Calculated properties

| crystal | space group | theory | remark | energy of mixing from Hf4CN2 and Ti4CN2 in the P1 structure [meV/atom] |
|---|---|---|---|---|
| HfTi<sub>3</sub>CN<sub>2</sub> | P1, No. 1 | HSE06 hybrid DFT | doubtful: it includes the strain energy of another functional's geometry | 27.54 |